DFT results

When a (10-10)-oriented film of GaAs (gallium(III) arsenide) (roughly 10 Å in thickness, outermost As sites occupied by Sb) is calculated with DFT (PBEsol), the calculated smallest direct gap is 0.348 eV.
When a 2D sheet of TaSn2S3Se3 in Cm (2-layer-thick film) is calculated with r2SCAN+D3(BJ)+SOC, the density of states within about 0.2 eV of the Fermi level is 0.195 states/eV per atom.
We ran DFT (PBE) on a neutral Mo-site vacancy (site 2 of 2) in δ3-molybdenum mononitride (32-atom supercell, Mo-rich conditions) and found that its defect formation energy is 0.99 eV.
We ran PBE+D3(BJ) on Se substituting for Te in TaTe2 in P63/mmc (1 in 16) (remark: doubtful: the cells may differ in a second way, such as a distortion that only some of them made, so their differences needn't come from the stated change) and found that its density of states within about 0.4 eV of the Fermi level is 0.603 states/eV per atom.